Simulation summary

Formula & Symmetry & System & Functional & Result \\
\hline
half-Heusler ZrPdPb & F$\bar{4}$3m & temperature: 300 & r²SCAN & κ$_L$ along the highest-κ direction at 300 K (r2SCAN, BTE) 10.04 W m-1 K-1; κ$_L$ (avg., isotopically pure, 300 K, r2SCAN-BTE) 10.24 W m-1 K-1; four-phonon contribution to the total scattering rate of heat-carrying phonons at 300 K (BTE, r2SCAN) 4.3 %; r2SCAN BTE mean free path Λ$_{50}$ at 50% thermal conductivity accumulation at 300 K 104.3 nm; r2SCAN-BTE κ$_l$ ∥ a at 300 K 10.04 W m-1 K-1; b-axis κ$_l$ at T = 300 K obtained by solving the BTE with the r²SCAN functional 10.04 W m-1 K-1 \\
RbZnIn$_2$P$_3$ & P4$_2$/mmc & temperature: 300, mass of: Rb, mass: 39.1 & Boltzmann equation in the hybrid HSE06, with Rb's mass set to 39.1 & HSE06 Boltzmann-transport mean phonon thermal conductivity at 300 K with mass substitution on one element 0.98 W m-1 K-1; lattice thermal conductivity along the most conductive direction at 300 K from the Boltzmann transport equation (HSE06, atomic mass of one element changed) 1.09 W m-1 K-1; lowest directional κ$_L$ at 300 K from the HSE06 phonon Boltzmann transport equation with one element's mass modified 0.93 W m-1 K-1; lattice thermal conductivity anisotropy ratio κ$_{max}$/κ$_{min}$ at 300 K (BTE, HSE06, one element's mass changed) 1.18; average isotopically pure lattice thermal conductivity at 300 K (BTE, HSE06, atomic mass of one element changed) 0.99 W m-1 K-1; mean frequency-normalised phonon broadening at 300 K from HSE06 Boltzmann transport with one element's atomic mass artificially changed 7.40 % \\